DFT results

## Mg$_{2}$ZrZn$_{6}$ (No. 191)
r2SCAN+D3(BJ)-ATM results
density of states within about 0.2 eV of the Fermi energy: 0.419 states/eV per atom

## NbPdPt (No. 44), cell parameters taken from NbCoPd
PBEsol results
density of states within about 0.2 eV of the Fermi energy: 0.570 states/eV per atom
mean magnitude of the group velocity on the Fermi surface: 4.269 10⁵ m/s

## nickel monoaluminide (No. 191)
SCAN results
density of states within about 0.2 eV of the Fermi energy: 0.349 states/eV per atom

## GdNiO3 (R-3c)
PBEsol+SOC results
density of states within about 0.2 eV of the Fermi energy: 0.376 states/eV per atom
maximum local spin moment: 6.742 μ_B
maximum absolute site-resolved orbital moment m$_{orb}$: 0.020 μ_B